Simulation summary

* HfZrO$_4$ (space group Pc), pair made of N incorporated on the O sublattice and Si incorporated on the Hf sublattice, polar orthorhombic phase, Hf and Zr in alternate (001) planes, charge 0, spin 1/2, on the O site with 2 Hf and 1 Zr at a mean 2.11 Å, about C1 symmetry, nucleus: Si with 4 O at 1.68 to 1.98 Å and 1 N at 1.83 Å, part of the defect, 1.83 Å from the atom with the most spin: PBEsol on HSE06 geometries (remark: this charge is never the stable one; the isotropic part lacks core polarization) ²⁹Si isotropic hyperfine coupling constant 38.4 MHz, anisotropic HF interaction constant b for ²⁹Si (defined by A∥ = a + 2b) 0.84 MHz